Within r2SCAN meta-GGA, BaAu2In2 in I4/mmm, tetragonal is found to have an ε″ (interband, 3 eV) of 8.8 and an ε″ (interband, 5 eV) of 5.3.